## acetylacetone (enol) adsorbed on α-cristobalite SiO2(101) with 4.9 single silanols per nm², non-dissociative adsorption, θ = 0.61 nm⁻²
ωB97M-V//r²SCAN+rVV10 results
remark: the same calculation in r2SCAN+rVV10 missed its lab check
binding energy to the surface (negative if bound): -1.01 eV

## HfCl4 on the 2×1 Si(100) surface, each dimer half NH2- and half H-terminated, with the NH2 ends all on one side of the row, non-dissociative adsorption, θ = 0.85 nm⁻²
RPA@PBEsol//r²SCAN+rVV10 results
remark: not checked against measurements
binding energy to the surface (negative if bound): -1.78 eV